DFT results

When Ag3Ca4Sn (space group R-3m, rhombohedral) is calculated with r²SCAN, the spectral position of the reflectivity minimum is 470 nm and the R at the reflectance dip is 36 %.

When Al4BaLa (space group F-43m, cubic) is calculated with r²SCAN, the spectral position of the reflectivity minimum is 410 nm and the R at the reflectance dip is 54 %.

When Ca2Ge3HfIr4 (space group P-4m2, tetragonal) is calculated with r²SCAN, the spectral position of the reflectivity minimum is 500 nm and the R at the reflectance dip is 37 %.

We ran r²SCAN on Ag2Ca4InZn (space group R-3m, rhombohedral) and found that its spectral position of the reflectivity minimum is 550 nm and its R at the reflectance dip is 29 %.

We ran r²SCAN on Ag3S4Si (space group Pmn21, orthorhombic) and found that its spectral position of the reflectivity minimum is 730 nm and its R at the reflectance dip is 7 %.

We ran r²SCAN on MgAg9Ga2 (space group P4/mmm) and found that its spectral position of the reflectivity minimum is 410 nm and its R at the reflectance dip is 50 %.

We ran r²SCAN on Ca3In3NiSn2 (space group P-62m, hexagonal) and found that its spectral position of the reflectivity minimum is 420 nm and its R at the reflectance dip is 50 %.

We ran r²SCAN on MgSrZn2 (space group Pnma, orthorhombic) and found that its spectral position of the reflectivity minimum is 420 nm and its R at the reflectance dip is 56 %.

We ran r²SCAN on Ba2Pd4ScSn3 (space group P-4m2, tetragonal) and found that its spectral position of the reflectivity minimum is 420 nm and its R at the reflectance dip is 34 %.

When PdS4Ti2 (space group Fd-3m, cubic) is calculated with r²SCAN, the spectral position of the reflectivity minimum is 410 nm and the R at the reflectance dip is 26 %.

We ran r²SCAN on Rh2TiGa (space group I4/mmm) and found that its spectral position of the reflectivity minimum is 690 nm and its R at the reflectance dip is 48 %.

We ran r²SCAN on Al2LaNi3 (space group P6/mmm, hexagonal) and found that its spectral position of the reflectivity minimum is 540 nm and its R at the reflectance dip is 41 %.

When AlMg2Ni2 (space group C2/c, monoclinic) is calculated with r²SCAN, the spectral position of the reflectivity minimum is 410 nm and the R at the reflectance dip is 52 %.

When Ge2Ir2Ta (space group Pnnm, orthorhombic) is calculated with r²SCAN, the spectral position of the reflectivity minimum is 660 nm and the R at the reflectance dip is 48 %.

We ran r²SCAN on AlRu4ScZr2 (space group R-3m, rhombohedral) and found that its spectral position of the reflectivity minimum is 680 nm and its R at the reflectance dip is 42 %.

When CaFeSi3 (space group I4mm, tetragonal) is calculated with r²SCAN, the spectral position of the reflectivity minimum is 390 nm and the R at the reflectance dip is 40 %.

We ran r²SCAN on B2CaInO6 (space group R-3, rhombohedral) and found that its spectral position of the reflectivity minimum is 510 nm and its R at the reflectance dip is 4 %.

We ran r²SCAN on MoPdPt (space group Pmmn, orthorhombic) and found that its spectral position of the reflectivity minimum is 580 nm and its R at the reflectance dip is 60 %.

When La5PSi3 (space group P63/mcm, hexagonal) is calculated with r²SCAN, the spectral position of the reflectivity minimum is 740 nm and the R at the reflectance dip is 40 %.

When CaCuRhSr (space group Amm2, orthorhombic) is calculated with r²SCAN, the spectral position of the reflectivity minimum is 430 nm and the R at the reflectance dip is 43 %.

When AgPdZn4 (space group F-43m, cubic) is calculated with r²SCAN, the spectral position of the reflectivity minimum is 610 nm and the R at the reflectance dip is 54 %.

We ran r²SCAN on BaCa2MgPd (space group P4/mmm) and found that its spectral position of the reflectivity minimum is 400 nm and its R at the reflectance dip is 34 %.

When Au2GeLa (space group P63/mmc, hexagonal) is calculated with r²SCAN, the spectral position of the reflectivity minimum is 420 nm and the R at the reflectance dip is 44 %.

We ran r²SCAN on AgBaGe2 (space group Cmcm, orthorhombic) and found that its spectral position of the reflectivity minimum is 430 nm and its R at the reflectance dip is 34 %.

When MgNiPtZr (space group F-43m, cubic) is calculated with r²SCAN, the spectral position of the reflectivity minimum is 560 nm and the R at the reflectance dip is 39 %.

When In3LaPd2 (space group P6/mmm, hexagonal) is calculated with r²SCAN, the spectral position of the reflectivity minimum is 500 nm and the R at the reflectance dip is 39 %.

We ran r²SCAN on Au2Sn2Sr (space group I4/mmm, tetragonal) and found that its spectral position of the reflectivity minimum is 470 nm and its R at the reflectance dip is 39 %.

We ran r²SCAN on Ag4La5Mg4 (space group I4/m, tetragonal) and found that its spectral position of the reflectivity minimum is 390 nm and its R at the reflectance dip is 47 %.

When BNi3Zn (space group P63/mmc, hexagonal) is calculated with r²SCAN, the spectral position of the reflectivity minimum is 460 nm and the R at the reflectance dip is 31 %.

When Al3CoNi2 (space group P4/mmm, tetragonal) is calculated with r²SCAN, the spectral position of the reflectivity minimum is 550 nm and the R at the reflectance dip is 37 %.

When CaRuSn4 (space group I4/mcm, tetragonal) is calculated with r²SCAN, the spectral position of the reflectivity minimum is 520 nm and the R at the reflectance dip is 41 %.

We ran r²SCAN on Ge2PdSiSr (space group I4mm, tetragonal) and found that its spectral position of the reflectivity minimum is 500 nm and its R at the reflectance dip is 43 %.